DFT results

With PBEsol, we obtain for a thin (001)-oriented layer of C1 Ta1 (≈9 Å thick, Ta → Zr substitution at the outermost Ta sites) an E_vac − E_F of 3.24 eV.

Calculations on the (101) surface of NiRu (space group P4/mmm) (17.0 Å film) with AM05 yield an E_vac − E_F of 4.97 eV.

Calculations on the Ir1 Pd1 Si2 (010) surface (space group Pmn21) (10.8 Å thin film) with PBE yield an E_vac − E_F of 4.92 eV.

With PBE, we obtain for a thin (110)-oriented layer of Br1 Ca1 P1 Sr1 (~9 Å thick, indexed on the ordered crystal's axes, outermost Ca replaced by Zn) an E_vac − E_F of 4.10 eV.